DFT results

According to hybrid DFT (HSE06), BiInS3 (space group Ama2) has a calculated monolayer energy gap of 2.24 eV.
According to hybrid DFT (HSE06), Ce(SO4)2·4H2O (space group Fddd) has a calculated monolayer energy gap of 2.58 eV.